Computed values

[r2SCAN+rVV10] SiH(NMe2)3 adsorbed on fluorinated rutile TiO2(110), with 5.2 terminal F and 5.2 bridging F per nm², molecular adsorption, coverage 0.87 nm⁻² (remark: the gap nearly closes, so it's sensitive to the cell and method; the surface is metastable, as it has a lower form; at best metastable, as a reacted form is lower in r2SCAN+rVV10): min. nonbonded d(H···Ti), H in adsorbate, Ti in surface = 3.30 Å, largest-magnitude change in Si-N bond length on adsorption (signed) = 0.021 Å
[RPBE//rev-vdW-DF2] the reaction SiHCl3* → SiCl3* + H* on Ni-terminated δ-Ni2Si(100) (axes b < a < c) precovered with 13.4 Si per nm², 1.05 nm² cell (remark: the surface itself rearranges): reverse activation energy relative to the separately adsorbed products = 1.84 eV, TS energy vs. gas-phase reactant = 0.85 eV
[r2SCAN molecular dynamics] hydroxylated (0001) surface of α-Al2O3, with 15.3 nm⁻² bridging OH, recoil ejection of Al from the surface, outward normal impulse on the aluminum atom, bound to the surface via 6 oxygen neighbors and recessed 1.76 Å from the highest atom, recoil energy 8.111 eV, one trajectory in a 1.37 nm² cell at 0 K (remark: may be off, as the trajectory didn't conserve energy well): rise in potential energy 144.17 fs into the simulation = 5.29 eV, rise in potential energy 160.67 fs into the simulation = 5.85 eV, rise in potential energy 230.69 fs into the simulation = 5.98 eV, rise in potential energy 259.24 fs into the simulation = 6.03 eV
[r²SCAN] potassium interstitial in amorphous Ni60Nb40, inserted into the largest voids, then relaxed, average over sites (remark: a learned potential made the glass): q_Bader(K) at the lowest-barrier saddle point = 0.49 e, QTAIM atomic volume of K at the saddle point of the hop with the smallest migration barrier = 13.3 Å3, atomic magnetic moment of K at the saddle of the minimum-barrier hop = 0 μB, nearest-neighbour distance of K at the saddle point of the lowest-barrier hop = 2.46 Å
[optB88-vdW on rev-vdW-DF2 geometries] fully H-terminated diamond (111), i.e. one H atop each top-layer C, ordered monolayer of the alkene C20H40 (C-H* + R-CH=CH2 → C-CH2CH2R*, R = octadecyl) (remark: not checked against measurements; a small difference, which magnifies errors): reaction energy ΔE_r per molecule inserted into the monolayer (from 3.65 to 4.56 molecules/nm², negative if downhill) = -3.2 eV, reaction energy ΔE_r per molecule inserted into the monolayer (from 4.56 to 5.21 molecules/nm², negative if downhill) = -2.3 eV
[PBEsol ΔSCF on r2SCAN+rVV10 geometries] bare Pnma-NiSi(010) (shortest cell edge along b), F atom (in C4F5; bonded to C; F-C 1.42 Å; one of 4 alike) of reacted hexafluorobutadiene (split into C4F5 (on Ni and Si) and F (on Si)), surface coverage 0.89 nm⁻² (remark: not checked against measurements; the thin slab distorts; the surface is metastable, as it has a lower form; other products may be lower): ΔE_B(F 1s) + Φ(adsorbate-free surface), relative to gaseous C4F6 F bonded to C at 1.31 Å = -4.24 eV
[GGA-PBEsol] OH-terminated amorphous InGaZnO4 (6.9 OH nm⁻²), band of the twist of CH2 bonded to C and N (mixed with the rock of CH3 bonded to C; the lower in wavenumber of 2 such; one mode per cell) at the reacting site before the step O-H* + O-SiH2(NEt2)* → (O)2SiH2* + HNEt2 (earlier: SiH2(NEt2)2 binds at O-H and loses NEt2 as HNEt2), lateral cell size 1.2 nm² (remark: not checked against measurements; one small patch, and a learned potential made the glass): infrared band strength per cell for out-of-plane polarisation = 3.5 km/mol
[r²SCAN] W (No. 229), ordered alloy with Y substituting for 1 of 16 W atoms, neutral W15Y supercell, space group Pm-3m, uniaxial tension along [100], transverse stresses relaxed: volume strain ε_V in tension at ε = 15% = 5.4 %, volume strain ε_V in tension at ε = 17.5% = 5.9 %
[HSE06-D3(BJ)//r2SCAN+rVV10] clean AlN(0001) surface with aluminum adatoms in a (2×2) arrangement, reaction AlCl3(g) → AlCl2* + Cl* (dissociative adsorption; AlCl2 goes to the Al adatom and Cl to the Al rest atom) at an adatom and the nearest rest atom (bare Al and bare Al), 1.00 nm² slab cell (remark: not checked against measurements): adsorption energy before reaction (negative if bound) = -3.70 eV
[r2SCAN on HSE06 geometries] β-Ga2O3, Ca_Ga–Fe_Ga center, charge -1, spin 5/2, on the Ga site with 6 O at a mean 2.00 Å and the Ga site with 6 O at a mean 2.00 Å, about C1 symmetry, nucleus: Fe with 6 O at 1.88 to 2.13 Å, part of the defect and with the most spin (remark: transition-metal guests' couplings missed their lab check; the orbital term is left out, and may be large): ⁵⁷Fe Fermi contact coupling = -16.6 MHz, axial component T of the ⁵⁷Fe hyperfine tensor (A∥ = a_iso + 2T) = 0.09 MHz
[rev-vdW-DF2] otherwise H-covered Si(110), band of the Si-H stretch of SiH bonded to three Si (2 modes per cell) beside the reacting site before the step AsH3(g) → AsH2* + H* (at two bonded surface atoms (bare Si and bare Si)), 1.3 nm² cell: intensity-weighted mean harmonic frequency = 2066 cm^-1
[r2SCAN+rVV10] rs-GaN with 2.08 cation% Li and 4.17 cation% Si, σ = 0, single SQS configuration, Ga45Si2LiN48: effective coordination number of nitrogen = 5.9, mean bond length around N = 2.092 Å